Simulation summary

compound; symmetry; system; functional; remark; highest zone-center phonon frequency [cm⁻¹]
L12 VRh₃; -; -0.75% uniaxial deformation along [111]; DFT (PBEsol); without LO-TO splitting; 240
PdPt₅Ag₂; Immm; -0.8% uniaxial deformation along [001]; EAM (force field); without LO-TO splitting; 219